Calculated properties

1. monoclinic SnGe₂SiSe₄S₄ [P2, No. 3]: GGA-PBEsol E_f -0.35 eV atom⁻¹
2. monoclinic Sn₃Al₃Ir₄ [P2/m, No. 10]: PBEsol+SOC (remark: doubtful: it includes the strain energy of another functional's geometry) E_f -0.42 eV atom⁻¹
3. CuTiGe [P63mc]: PET-OMAD-S (machine-learned potential) E_f -0.47 eV atom⁻¹
4. tetragonal Al₅Pt₄Rh [P4/m, No. 83]: r2SCAN+SOC (remark: doubtful: it includes the strain energy of another functional's geometry) E_f -0.98 eV atom⁻¹
5. orthorhombic GaAlNiCoIr₂Hf₂ [I2₁2₁2₁, No. 24]: MACE-MPA-0 (machine-learned potential) (remark: doubtful: it relaxed to a cell whose proportions differ from the given one's by over 8%) E_f -0.72 eV atom⁻¹
6. monoclinic Zn₄PdPt [C2/m, No. 12]: optB86b-vdW (remark: doubtful: it includes the strain energy of another functional's geometry) E_f -0.40 eV atom⁻¹
7. trigonal ThCs₂I₆ [P3̄m1, No. 164]: r2SCAN+rVV10 E_f -1.91 eV atom⁻¹
8. BSiGeP [P-4]: WC (remark: doubtful: it includes the strain energy of another functional's geometry) E_f -0.08 eV atom⁻¹
9. orthorhombic PtPd₃CoFe₅ [Pmm2, No. 25]: GGA-PBEsol E_f -0.03 eV atom⁻¹
10. orthorhombic Ga₂NiLu [Cmcm, No. 63]: HSE E_f -0.70 eV atom⁻¹
11. monoclinic Sb₂Te₃Se₂ [Cm, No. 8]: HSE06+D3(BJ) E_f 0.04 eV atom⁻¹
12. tetragonal WS₃ [P4/nmm, No. 129]: r²SCAN (remark: doubtful) E_f -0.15 eV atom⁻¹
13. tetragonal Mo₅B₂As [I4/mcm, No. 140]: r2SCAN+SOC E_f -0.30 eV atom⁻¹
14. tetragonal CrTiHf₂N₄ [I4̄m2, No. 119]: GGA-PBEsol E_f -1.51 eV atom⁻¹
15. monoclinic Sn₂Sr₃Ba₃Te₈ [Pm, No. 6]: GGA-PBEsol E_f -1.35 eV atom⁻¹
16. tetragonal TlHBr₂ [I4/mcm, No. 140]: SevenNet-0 (machine-learned potential) E_f -0.66 eV atom⁻¹
17. orthorhombic V₂NbC [Cmcm, No. 63]: HSE (remark: doubtful: it includes the strain energy of another functional's geometry) E_f -0.52 eV atom⁻¹
18. rhombohedral Zn₂PdMg₄ [R3̄m, No. 166]: GGA-PBEsol E_f -0.23 eV atom⁻¹
19. trigonal Pt₅Rh₂Ru₇ [P3m1, No. 156]: MACE-MPA-0 (machine-learned potential) E_f 0.01 eV atom⁻¹
20. hexagonal SnIn [P6̄m2, No. 187]: GGA-PBEsol E_f 0.01 eV atom⁻¹
21. monoclinic GaAlZn₈ [C2/m, No. 12]: r2SCAN-L (remark: doubtful: it includes the strain energy of another functional's geometry) E_f 0.06 eV atom⁻¹
22. monoclinic Sn₃TaSSe₇ [Pm, No. 6]: MACE-MPA-0 (machine-learned potential) (remark: doubtful: it includes the strain energy of another functional's geometry) E_f -0.46 eV atom⁻¹
23. TiNbMo [P3m1]: rVV10 (remark: doubtful: it includes the strain energy of another functional's geometry) E_f -0.07 eV atom⁻¹
24. Zr3Ir2NiZnAl2 [Amm2]: GGA-PBEsol E_f -0.76 eV atom⁻¹
25. monoclinic In₆Mn₃Zr [Pm, No. 6]: GGA-PBEsol E_f 0.11 eV atom⁻¹
26. tetragonal Al₂AuBaGe [I4mm, No. 107]: r2SCAN+SOC E_f -0.63 eV atom⁻¹
27. Ta3Fe8Sn [R3m]: r²SCAN (remark: doubtful: it includes the strain energy of another functional's geometry) E_f -0.02 eV atom⁻¹
28. hexagonal NaRbCsAs [P6₃mc, No. 186]: GGA-PBEsol E_f -0.33 eV atom⁻¹
29. TaNiGe [Pnma]: r2SCAN+rVV10 E_f -0.47 eV atom⁻¹
30. tetragonal CoIrTiGe [I4̄m2, No. 119]: vdW-DF-cx (remark: doubtful: it includes the strain energy of another functional's geometry) E_f -0.58 eV atom⁻¹
31. tetragonal BiIn₂Pd₄Zr₄Sb [I4̄, No. 82]: LAK (remark: doubtful: it includes the strain energy of another functional's geometry) E_f -0.60 eV atom⁻¹
32. monoclinic SnTiHfS₆ [Cm, No. 8]: r²SCAN (remark: doubtful: it includes the strain energy of another functional's geometry) E_f -1.24 eV atom⁻¹